Computed values

| formula | case | functional | remark | adsorbate-modified work function [eV] |
|---|---|---|---|---|
| clean Cu(111) | reacted GaI3 (split into GaI (on Cu) and 2 × I (on Cu)), adsorption density 1.14 nm⁻² | r2SCAN on r2SCAN+rVV10 geometries | other products may be lower | 4.56 |
| bare W(110) | reacted HI (split into I (on W) and H (on W)), coverage 0.88 per nm² | r2SCAN on r2SCAN+rVV10 geometries | other products may be lower | 4.54 |